Crystal  Symmetry  Theory  Remark  Highest optical phonon frequency at Γ [cm-1]
In2NAs  P-4m2, tetragonal  MACE-MPA-0 (machine-learned potential)  without LO-TO splitting  384